Relaxed structures from a DFT study of In on Zn's site at the Se core of the 30° Shockley partial in ZnSe (F-43m)

They can include metastable forms and reference structures, such as a clean host or a free molecule. Learned potentials proposed many of the starting structures, and made any amorphous part.

The defect in the dipole's cell (InSe288Zn287, charge +3), relaxed in r2SCAN:
576
Lattice="21.4935 -19.6491 0.9503 20.2659 19.6491 -1.1305 0 0 16.0278" pbc="T T T"
Se 11.009 9.384 -0.545
Zn 27.234 10.235 -0.513
Se 27.234 12.673 -0.47
Se 15.687 6.112 -0.386
Zn 24.953 6.963 -0.407
Se 17.989 9.383 -0.376
Se 24.933 9.405 -0.422
Zn 13.336 10.189 -0.441
Zn 20.303 10.204 -0.371
Se 13.362 12.659 -0.434
Zn 15.692 13.461 -0.357
Zn 22.63 13.487 -0.373
Zn 22.72 3.682 -0.269
Se 22.658 6.127 -0.347
Zn 18.005 6.928 -0.348
Se 20.319 12.661 -0.344
Se 22.679 15.945 -0.291
Zn 18.081 16.756 -0.253
Se 25.239 -0.425 -0.077
Zn 20.604 0.406 -0.095
Zn 27.487 0.461 -0.098
Se 16.159 -3.696 0.136
Zn 25.426 -2.881 0.113
Se 30.207 -3.625 0.227
Se 13.921 -6.978 0.341
Zn 30.189 -6.124 0.319
Zn 11.553 -2.891 0.279
Zn 9.292 -6.211 0.545
Se 9.291 -3.78 0.619
Zn 32.56 -2.915 0.577
Se 37.242 -3.723 0.671
Zn 4.723 -2.866 0.782
Se 39.707 -0.431 0.829
Se 32.775 -0.421 0.865
Zn 37.42 0.411 0.87
Se 4.861 -0.41 0.966
Zn 2.555 0.436 1.012
Zn 9.545 0.363 0.991
Se 37.589 2.858 1.065
Zn 5.11 3.693 1.206
Zn 33.083 3.788 1.209
Se 9.824 2.797 1.341
Se 33.065 6.205 1.278
Zn 30.743 0.665 1.404
Zn 7.514 6.918 1.391
Se 30.754 3.03 1.456
Se 12.167 6.069 1.524
Zn 28.408 7.016 1.464
Se 28.405 9.444 1.479
Zn 26.086 13.485 1.549
Zn 12.189 3.594 1.56
Se 26.126 6.153 1.592
Zn 14.492 6.901 1.605
Se 14.497 9.367 1.571
Se 21.464 9.391 1.631
Zn 16.819 10.185 1.625
Zn 23.771 10.217 1.588
Se 16.846 12.648 1.646
Se 23.777 12.668 1.621
Se 16.936 2.846 1.713
Se 23.89 2.853 1.743
Zn 19.247 3.667 1.739
Zn 26.157 3.717 1.663
Se 19.178 6.117 1.662
Zn 21.486 6.94 1.654
Zn 19.165 13.471 1.665
Se 19.223 15.931 1.742
Zn 21.54 16.77 1.726
Se 14.822 -0.434 1.92
Se 21.772 -0.423 1.922
Se 28.705 -0.41 1.929
Zn 17.12 0.403 1.891
Zn 24.058 0.411 1.91
Se 24.261 -16.768 2.117
Zn 19.641 -15.946 2.142
Se 19.625 -3.686 2.081
Se 26.638 -3.673 2.137
Zn 14.973 -2.882 2.124
Zn 21.93 -2.874 2.071
Se 19.704 -13.498 2.211
Se 26.664 -13.502 2.226
Zn 22.021 -12.67 2.192
Se 22.043 -10.216 2.206
Zn 17.416 -9.399 2.247
Zn 24.362 -9.403 2.222
Se 17.384 -6.952 2.222
Se 24.355 -6.943 2.181
Zn 19.693 -6.138 2.17
Zn 26.675 -6.145 2.228
Zn 28.963 -2.895 2.186
Zn 15.122 -12.653 2.298
Se 29.021 -10.255 2.308
Se 15.105 -10.218 2.334
Se 31.358 -6.95 2.343
Zn 12.746 -6.157 2.34
Se 12.689 -3.719 2.29
Zn 31.341 -9.433 2.395
Zn 10.458 -9.415 2.49
Se 10.444 -6.982 2.543
Zn 33.694 -6.179 2.514
Se 33.742 -3.7 2.583
Zn 8.16 -2.91 2.625
Zn 36.094 -2.905 2.677
Se 5.847 -3.714 2.766
Zn 40.863 0.421 2.843
Se 8.334 -0.515 2.852
Se 36.245 -0.439 2.859
Zn 33.997 0.457 2.891
Se 1.399 -0.419 2.988
Zn 6.064 0.416 2.986
Zn 36.479 3.709 3.081
Se 6.292 2.852 3.206
Se 34.154 2.884 3.19
Zn 31.909 7.013 3.299
Zn 8.679 3.552 3.379
Se 8.68 6.048 3.396
Zn 29.553 3.819 3.475
Se 29.588 6.229 3.455
Zn 10.996 6.903 3.511
Se 11.008 9.379 3.461
Zn 27.232 10.234 3.495
Se 27.227 12.672 3.541
Se 13.404 2.821 3.613
Se 15.681 6.103 3.62
Zn 24.951 6.962 3.599
Se 17.988 9.379 3.631
Se 24.931 9.405 3.585
Zn 13.334 10.187 3.565
Zn 20.302 10.202 3.637
Se 13.361 12.658 3.572
Zn 15.691 13.462 3.649
Zn 22.631 13.487 3.636
Se 27.33 2.886 3.671
Zn 15.731 3.647 3.692
Zn 22.718 3.68 3.737
Se 22.656 6.125 3.659
Zn 18 6.922 3.658
Se 20.32 12.659 3.663
Se 22.682 15.944 3.715
Se 20.424 2.848 3.755
Zn 18.081 16.757 3.753
Se 18.292 -0.423 3.906
Se 25.24 -0.426 3.929
Zn 13.608 0.382 3.873
Zn 20.591 0.404 3.905
Zn 27.488 0.461 3.908
Se 11.329 -0.531 3.957
Se 20.78 -16.779 4.136
Zn 23.104 -15.942 4.123
Se 16.146 -3.691 4.131
Se 23.117 -3.684 4.087
Zn 18.446 -2.872 4.07
Zn 25.428 -2.882 4.119
Se 23.175 -13.49 4.191
Zn 18.564 -12.67 4.222
Zn 25.499 -12.672 4.22
Se 18.569 -10.222 4.244
Se 25.53 -10.213 4.229
Zn 20.883 -9.403 4.21
Se 20.863 -6.95 4.175
Se 27.866 -6.938 4.245
Zn 16.215 -6.14 4.224
Zn 23.176 -6.142 4.176
Se 30.208 -3.624 4.234
Se 16.249 -13.499 4.287
Zn 13.941 -9.405 4.343
Zn 27.858 -9.412 4.292
Se 13.912 -6.965 4.334
Zn 30.19 -6.124 4.326
Zn 11.529 -2.906 4.321
Se 11.625 -10.207 4.478
Zn 9.272 -6.183 4.561
Se 9.249 -3.75 4.646
Zn 32.56 -2.915 4.584
Se 37.242 -3.723 4.676
Zn 4.726 -2.868 4.793
Se 39.707 -0.43 4.833
Se 4.854 -0.41 4.937
Se 32.774 -0.421 4.872
Zn 37.42 0.411 4.876
Zn 2.558 0.438 4.992
Se 37.589 2.858 5.072
Zn 5.109 3.7 5.197
Zn 33.082 3.788 5.215
Se 33.066 6.204 5.284
Zn 30.742 0.665 5.41
Se 9.9 2.789 5.442
Zn 7.509 6.935 5.363
Se 30.753 3.03 5.462
Se 12.187 6.106 5.535
Zn 28.408 7.018 5.472
Se 28.404 9.446 5.487
Zn 12.211 3.645 5.589
Se 26.126 6.154 5.599
Zn 14.51 6.919 5.614
Se 14.504 9.381 5.577
Se 21.465 9.391 5.638
Zn 16.826 10.193 5.631
Zn 23.771 10.22 5.596
Se 23.778 12.67 5.63
Zn 26.084 13.496 5.559
Se 16.932 2.848 5.716
Se 23.89 2.854 5.748
Zn 19.245 3.666 5.745
Zn 26.157 3.718 5.67
Se 19.178 6.117 5.67
Zn 21.486 6.94 5.661
Se 16.849 12.654 5.652
Zn 19.168 13.476 5.672
Se 19.225 15.935 5.747
Zn 21.543 16.777 5.731
Se 14.801 -0.426 5.906
Se 21.771 -0.423 5.918
Se 28.704 -0.41 5.937
Zn 10.265 0.356 5.891
Zn 17.113 0.405 5.88
Zn 24.057 0.411 5.912
Se 24.261 -16.765 6.119
Zn 19.642 -15.946 6.147
Se 19.623 -3.686 6.079
Se 26.639 -3.673 6.145
Zn 14.977 -2.871 6.123
Zn 21.929 -2.874 6.074
Se 19.704 -13.497 6.218
Se 26.662 -13.494 6.22
Zn 22.023 -12.67 6.197
Se 22.044 -10.216 6.213
Zn 24.363 -9.403 6.227
Se 17.385 -6.954 6.221
Se 24.356 -6.943 6.189
Zn 19.694 -6.138 6.173
Zn 26.676 -6.145 6.235
Zn 28.963 -2.895 6.194
Zn 15.123 -12.654 6.301
Se 15.106 -10.22 6.331
Se 29.02 -10.243 6.304
Zn 17.417 -9.4 6.251
Se 31.358 -6.949 6.35
Zn 12.747 -6.173 6.347
Se 12.698 -3.733 6.3
Zn 31.343 -9.432 6.4
Zn 10.455 -9.41 6.496
Se 10.44 -6.974 6.546
Zn 33.695 -6.178 6.521
Se 33.742 -3.7 6.59
Zn 8.148 -2.865 6.687
Zn 36.094 -2.905 6.683
Se 5.846 -3.704 6.779
Zn 40.87 0.419 6.844
Se 8.209 -0.437 6.95
Se 36.244 -0.439 6.865
Zn 33.996 0.457 6.897
Se 1.407 -0.412 6.983
Zn 5.971 0.477 6.952
Zn 36.478 3.71 7.086
Se 6.275 2.902 7.207
Se 34.155 2.884 7.196
Zn 31.908 7.012 7.305
Zn 8.656 3.671 7.354
Se 8.666 6.129 7.39
Zn 29.553 3.819 7.482
Se 29.587 6.229 7.461
Zn 11.003 6.914 7.522
Se 11.012 9.389 7.471
Zn 27.236 10.246 7.502
Se 27.237 12.686 7.548
Se 13.444 2.844 7.626
Se 15.692 6.119 7.631
Zn 24.954 6.967 7.606
Se 17.991 9.387 7.638
Se 24.936 9.411 7.592
Zn 13.337 10.191 7.574
Zn 20.305 10.207 7.644
Se 13.363 12.662 7.58
Zn 22.631 13.493 7.643
Se 27.33 2.886 7.678
Zn 15.76 3.669 7.709
Zn 22.721 3.682 7.743
Se 22.659 6.128 7.666
Zn 18.009 6.932 7.668
Se 20.32 12.663 7.67
Zn 15.693 13.463 7.656
Se 22.679 15.949 7.722
Se 20.427 2.851 7.76
Zn 18.08 16.759 7.757
Se 18.3 -0.42 7.893
Se 25.238 -0.425 7.934
Zn 13.718 0.42 7.938
Zn 20.599 0.406 7.902
Zn 27.486 0.461 7.914
Se 11.46 -0.457 7.983
Se 20.778 -16.778 8.141
Zn 23.102 -15.94 8.126
Se 16.152 -3.695 8.123
Se 23.115 -3.682 8.092
Zn 18.451 -2.869 8.07
Zn 25.426 -2.882 8.125
Se 23.176 -13.488 8.196
Zn 18.564 -12.669 8.228
Zn 25.502 -12.672 8.222
Se 25.531 -10.212 8.235
Zn 20.883 -9.402 8.216
Se 20.861 -6.948 8.181
Zn 16.221 -6.144 8.223
Zn 23.175 -6.14 8.182
Se 30.208 -3.623 8.242
Se 16.248 -13.497 8.293
Se 18.568 -10.22 8.25
Zn 13.946 -9.423 8.344
Zn 27.858 -9.412 8.296
Se 13.923 -6.986 8.329
Se 27.867 -6.937 8.252
Zn 30.19 -6.123 8.332
Zn 11.546 -2.882 8.306
Se 11.625 -10.208 8.481
Zn 9.285 -6.165 8.57
Zn 32.561 -2.914 8.591
Se 9.275 -3.727 8.661
Se 37.241 -3.721 8.683
Zn 4.721 -2.853 8.798
Se 39.705 -0.429 8.835
Se 4.836 -0.396 8.944
Se 32.776 -0.42 8.88
Zn 37.42 0.412 8.881
Zn 2.548 0.438 9.003
Zn 9.425 0.356 9.081
Se 37.588 2.86 9.078
Zn 5.09 3.711 9.201
Zn 33.083 3.786 9.221
Se 33.067 6.203 9.289
Zn 30.743 0.664 9.418
Se 9.811 2.802 9.368
Zn 7.498 6.951 9.381
Se 30.754 3.03 9.469
Se 12.168 6.059 9.54
Zn 28.409 7.018 9.478
Se 28.405 9.447 9.491
Zn 12.185 3.576 9.585
Se 26.127 6.155 9.605
Zn 14.49 6.9 9.621
Se 14.497 9.367 9.585
Se 21.469 9.396 9.645
Zn 16.819 10.186 9.638
Zn 23.774 10.223 9.603
Se 23.78 12.673 9.636
Zn 26.086 13.502 9.564
Se 16.954 2.851 9.727
Zn 26.157 3.719 9.676
Se 19.186 6.124 9.677
Zn 21.492 6.946 9.669
Se 16.844 12.649 9.659
Zn 19.163 13.473 9.678
Zn 21.533 16.774 9.734
Se 23.891 2.854 9.755
Zn 19.259 3.675 9.755
Se 19.217 15.932 9.753
Se 14.897 -0.434 9.927
Se 21.768 -0.42 9.924
Se 28.704 -0.409 9.943
Zn 17.175 0.408 9.897
Zn 24.056 0.411 9.918
Se 24.248 -16.762 10.127
Se 19.62 -3.683 10.085
Zn 14.999 -2.884 10.128
Zn 21.927 -2.871 10.08
Zn 19.64 -15.945 10.152
Se 19.704 -13.496 10.224
Se 26.655 -13.485 10.233
Zn 22.022 -12.668 10.201
Se 22.043 -10.214 10.22
Zn 24.362 -9.402 10.232
Se 17.383 -6.951 10.228
Se 24.355 -6.941 10.195
Zn 19.692 -6.136 10.18
Zn 26.675 -6.144 10.241
Se 26.637 -3.672 10.151
Zn 28.962 -2.894 10.2
Zn 15.124 -12.655 10.309
Se 15.106 -10.22 10.341
Se 29.017 -10.231 10.316
Zn 17.417 -9.399 10.258
Zn 12.764 -6.197 10.339
Se 12.73 -3.767 10.269
Zn 31.342 -9.425 10.407
Se 31.359 -6.944 10.357
Zn 10.457 -9.411 10.5
Se 10.448 -6.976 10.549
Zn 33.696 -6.175 10.528
Se 33.743 -3.697 10.598
Zn 8.153 -2.869 10.694
Zn 36.096 -2.903 10.691
Se 5.848 -3.7 10.782
Se 36.249 -0.437 10.874
Zn 40.856 0.421 10.851
Zn 34 0.458 10.906
Se 1.387 -0.414 10.988
Se 8.227 -0.443 11.011
Zn 5.978 0.433 10.966
Zn 36.479 3.71 11.095
Se 6.243 2.878 11.213
Se 34.155 2.885 11.204
Zn 8.598 3.644 11.308
Zn 31.909 7.009 11.31
Se 8.661 6.107 11.395
Zn 29.553 3.818 11.488
Se 29.588 6.228 11.467
Zn 10.998 6.909 11.515
Se 11.009 9.383 11.475
Zn 27.238 10.243 11.508
Se 13.436 2.803 11.627
Se 15.686 6.108 11.634
Zn 24.956 6.968 11.613
Se 17.988 9.382 11.644
Se 24.937 9.41 11.599
Zn 13.335 10.189 11.578
Zn 20.302 10.204 11.65
Se 13.362 12.66 11.586
Se 27.238 12.683 11.551
Zn 22.626 13.488 11.647
Se 11.602 -0.64 11.713
Se 27.33 2.886 11.685
Zn 15.75 3.655 11.706
Se 22.662 6.13 11.674
Zn 18.004 6.927 11.673
Se 20.316 12.66 11.676
Zn 15.692 13.463 11.663
Se 22.667 15.943 11.726
Se 20.435 2.853 11.77
Zn 22.725 3.685 11.752
Zn 18.081 16.759 11.766
Se 18.32 -0.419 11.924
Se 25.236 -0.425 11.941
Zn 20.611 0.408 11.92
Zn 27.484 0.461 11.921
Zn 13.764 0.373 11.952
Se 20.771 -16.777 12.149
Zn 23.093 -15.936 12.131
Se 16.16 -3.695 12.14
Se 23.112 -3.682 12.099
Zn 18.457 -2.868 12.083
Zn 25.425 -2.882 12.133
Se 23.171 -13.485 12.204
Zn 18.565 -12.669 12.236
Zn 25.494 -12.664 12.231
Se 25.528 -10.206 12.243
Zn 20.883 -9.401 12.224
Se 20.859 -6.947 12.188
Zn 16.222 -6.143 12.235
Zn 23.174 -6.14 12.19
Se 30.208 -3.621 12.249
Se 16.249 -13.497 12.302
Se 18.568 -10.219 12.258
Zn 27.855 -9.404 12.307
Se 13.923 -6.981 12.344
Se 27.865 -6.931 12.261
Zn 30.19 -6.12 12.341
Zn 11.623 -2.974 12.331
Zn 13.947 -9.418 12.355
Se 11.628 -10.212 12.484
Zn 9.288 -6.177 12.575
Zn 32.561 -2.913 12.598
Se 9.299 -3.737 12.66
Se 37.243 -3.721 12.692
Zn 4.708 -2.867 12.796
Se 4.796 -0.407 12.945
Se 32.775 -0.419 12.887
Se 39.712 -0.429 12.852
Zn 37.424 0.412 12.893
Zn 2.516 0.441 13.004
Se 37.589 2.859 13.087
Zn 5.08 3.717 13.207
Zn 33.083 3.787 13.229
In 9.863 0.265 13.306
Se 33.065 6.204 13.297
Zn 30.742 0.664 13.424
Se 9.853 2.9 13.381
Zn 7.494 6.947 13.384
Se 30.754 3.03 13.476
Se 12.179 6.093 13.543
Zn 28.409 7.016 13.485
Se 28.405 9.444 13.498
Zn 12.261 3.632 13.592
Se 26.127 6.154 13.613
Zn 14.507 6.914 13.625
Se 14.501 9.377 13.591
Zn 16.823 10.191 13.645
Zn 23.77 10.215 13.609
Se 23.772 12.665 13.641
Zn 26.079 13.478 13.569
Se 16.948 2.85 13.731
Zn 26.158 3.718 13.684
Se 19.181 6.121 13.683
Zn 21.488 6.942 13.675
Se 21.464 9.392 13.651
Se 16.847 12.653 13.667
Zn 19.167 13.474 13.685
Zn 21.54 16.776 13.744
Se 23.892 2.854 13.764
Zn 19.254 3.673 13.759
Se 19.223 15.934 13.763
Se 21.773 -0.421 13.942
Se 28.703 -0.409 13.949
Zn 17.169 0.409 13.92
Zn 24.059 0.411 13.93
Se 14.893 -0.438 13.969
Se 24.24 -16.761 14.134
Se 19.622 -3.684 14.099
Zn 15.01 -2.884 14.147
Zn 21.928 -2.872 14.091
Zn 19.641 -15.945 14.163
Se 19.704 -13.496 14.233
Se 26.651 -13.483 14.238
Zn 22.023 -12.669 14.214
Se 22.043 -10.215 14.229
Zn 24.362 -9.403 14.245
Se 17.382 -6.951 14.24
Se 24.354 -6.942 14.204
Zn 19.692 -6.136 14.189
Se 26.637 -3.673 14.159
Zn 28.961 -2.894 14.208
Zn 15.122 -12.652 14.318
Se 29.017 -10.234 14.321
Zn 17.415 -9.398 14.267
Zn 26.675 -6.145 14.252
Se 12.745 -3.766 14.328
Se 15.104 -10.217 14.353
Zn 31.342 -9.43 14.413
Se 31.359 -6.948 14.364
Zn 12.768 -6.198 14.366
Zn 10.46 -9.423 14.504
Se 10.455 -6.991 14.55
Zn 33.695 -6.178 14.535
Se 33.743 -3.699 14.605
Zn 8.134 -2.96 14.689
Zn 36.095 -2.905 14.698
Se 5.822 -3.722 14.782
Se 36.246 -0.439 14.88
Zn 40.869 0.418 14.87
Zn 33.998 0.458 14.912
Se 8.103 -0.504 15.027
Se 1.41 -0.413 15.017
Zn 5.881 0.474 14.952
Zn 36.478 3.711 15.102
Se 6.254 2.888 15.21
Se 34.155 2.885 15.211
Zn 31.909 7.011 15.319
Zn 8.618 3.663 15.394
Se 8.662 6.118 15.4
Zn 29.553 3.818 15.496
Se 29.588 6.228 15.475
Zn 11.002 6.91 15.533
Se 13.436 2.825 15.636
Se 27.33 2.886 15.693
Zn 15.754 3.659 15.714
Se 11.431 -0.514 15.807
Se 20.428 2.85 15.777
Se 18.311 -0.422 15.944
Zn 13.666 0.387 15.924
Zn 23.1 -15.94 16.146
Se 23.114 -3.682 16.108
Zn 18.455 -2.871 16.097
Se 20.777 -16.779 16.159
Se 23.176 -13.489 16.215
Zn 18.563 -12.669 16.244
Zn 25.502 -12.675 16.249
Zn 20.881 -9.402 16.231
Se 20.86 -6.948 16.196
Zn 16.221 -6.143 16.248
Zn 23.174 -6.14 16.198
Se 16.247 -13.496 16.31
Se 18.567 -10.22 16.266
Se 25.531 -10.215 16.254
Zn 27.86 -9.418 16.321
Se 27.866 -6.942 16.269
Zn 13.944 -9.415 16.369
Se 11.626 -10.21 16.497
